* mono-H-terminated Si(100)-(2×1) (one H bonded to each dimer atom), etch step (*Si)2SiCl2 + HCl(g) → (*Si)SiCl3 + *SiH (HCl breaking the Si-Si back bond; once the site has reacted with 1 HCl), periodic surface cell, 1.18 nm² in area: HSE06-D3(BJ)//r²SCAN+rVV10 (remark: not checked against measurements; other bonds change too) reaction energy from the separated reactants to the product 1.04 eV
* the reaction CH2CHCHCH* → CH2CHCCH* + H* on Ru(10-15): r²SCAN+rVV10//rev-vdW-DF2 (remark: not checked against measurements) reaction energy for separately adsorbed reactants and products -0.45 eV
* clean Sb-terminated Si(001)-(2×1), reaction Si (adatom) + Sb (top layer) → Si (top layer) + Sb (adatom) (an adatom's exchange into the top layer), slab model with a 2.36 nm² lateral cell: RPBE//r²SCAN+rVV10 (remark: not checked against measurements) energy of reaction -0.40 eV, ΔE_rxn, product at the best site found -0.51 eV
* reaction BOCH(CH2N(CH3)2)(CH3)* → dmap* + B* on Cu(111), dmap: 1-dimethylamino-2-propoxide: optB88-vdW//rev-vdW-DF2 (remark: not checked against measurements) reaction energy for separately adsorbed reactants and products 2.06 eV
* W(110) (clean surface), reaction HfCpCl3 → Hf(C5H5)Cl2* + Cl* (HfCpCl3 = trichloro(cyclopentadienyl)hafnium), 1.13 nm² of surface per supercell: rev-vdW-DF2//r²SCAN+rVV10 (remark: not checked against measurements) final-state energy with products adsorbed, relative to reactants at infinite separation -2.95 eV
* amorphous TiO2 with 4.1 OH/nm², reaction O-H* + Hf(OtBu)4 → O-Hf(OtBu)3* + tBuOH (Hf(OtBu)4 = tetrakis(tert-butoxo)hafnium), 1.46 nm² of surface per supercell: optB88-vdW//r²SCAN+rVV10 (remark: not checked against measurements; one patch of a glass that a learned potential made; the path is probably at a poor site) final-state energy with products adsorbed, relative to reactants at infinite separation -2.22 eV, net reaction energy with reactants and products at infinite separation -1.33 eV, reaction energy from the separated reactants to the separated products, with the surface annealed -1.44 eV, energy of desorption of the volatile product 0.89 eV
* β-Si3N4(0001) slab carrying 6.0 OH and 6.0 NH surface groups per nm², reaction O-H* + Mo(NtBu)2(NMe2)2 → O-Mo(NtBu)2(NMe2)* + HNMe2 (Mo(NtBu)2(NMe2)2 = bis(tert-butylimido)bis(dimethylamido)molybdenum), 1.50 nm² of surface per supercell: ωB97M-V//r²SCAN+rVV10 (remark: not checked against measurements; the slab has a lower form) final-state energy with products adsorbed, relative to reactants at infinite separation -1.91 eV, net reaction energy with reactants and products at infinite separation -1.39 eV, energy of desorption of the volatile product 0.52 eV
* CHCHCCHO* + O* → CHCHCCO* + OH* on Ir(111): optB88-vdW//rev-vdW-DF2 (remark: not checked against measurements) reaction energy for separately adsorbed reactants and products 0.18 eV
* PtCl(CO)* → PtCl* + CO* reaction on silicon-terminated PtSi(011) (axes b < a < c): optB88-vdW//rev-vdW-DF2 (remark: this method puts whole depositions too far uphill) reaction energy for separately adsorbed reactants and products 1.03 eV
* amorphous MoO3 with 4.1 OH/nm² (model of the native oxide on Mo), reaction O-[C3H9Si]* + Hf(NMe2)4 → O-Hf(NMe2)3* + [C3H9Si]NMe2 (Hf(NMe2)4 = tetrakis(dimethylamido)hafnium) at a full inhibitor layer of (dimethylamino)trimethylsilane (bound by SiMe3(NMe2) + H* → SiC3H9* + C2H7N; 2.7 per nm²), less one molecule per cell,, 1.46 nm² of surface per supercell: r²SCAN+rVV10 (remark: not checked against measurements; a structure isn't fully relaxed; may be too low, as electrons probably enter the slab's coarsely sampled conduction band; one patch of a glass that a learned potential made) net reaction energy with reactants and products at infinite separation -0.67 eV
* surface decomposition of TaBr2* to TaBr* + Br* on the Al termination of Al3Ta(110): optB88-vdW//rev-vdW-DF2 (remark: this method puts whole depositions too far uphill) reaction energy for separately adsorbed reactants and products 0.41 eV
* surface decomposition of CHCHCHCHCH* to CHCHCHCCH* + H* on the Si termination of NbSi2(10-12): RPBE//rev-vdW-DF2 (remark: not checked against measurements) reaction energy for separately adsorbed reactants and products -0.39 eV
* Al(N(CH3)2)Cl2(ad) dissociation to Al(N(CH3)2)Cl(ad) + Cl(ad) over Al3Ti(110) (Al termination): rev-vdW-DF2 (remark: this method puts whole depositions too far uphill) reaction energy for separately adsorbed reactants and products 0.23 eV
* Ta2O5 with an amorphous structure, reaction Ta-O + NH3 → Ta-NH2 + H-O of one molecule with one Ta-O bond, min. found across such bonds: PBE0-D3(BJ) on r²SCAN+rVV10 geometries (remark: the same calculation in r2SCAN+rVV10 missed its lab check on reaction energies; a learned potential made the glass; the search is unsure in glasses with a metal; the attacked bond doesn't fully break) energy change on reaction, starting from the free gas and the gas-free glass (negative when favoured) -0.68 eV
* the reaction TiHCl3* + H* → TiCl3* + H2* on Al-terminated γ-TiAl(110): rev-vdW-DF2 (remark: this method puts whole depositions too far uphill) reaction energy for separately adsorbed reactants and products 1.08 eV
* reaction Mo((CH3)3CN)2(NH3)* → Mo((CH3)3CN)(NH3)* + (CH3)3CN* on Mo/N-terminated β-Mo2N(001): r²SCAN+rVV10//rev-vdW-DF2 (remark: this method puts whole depositions too far uphill; the program warned about an electronic state) reaction energy for separately adsorbed reactants and products 0.61 eV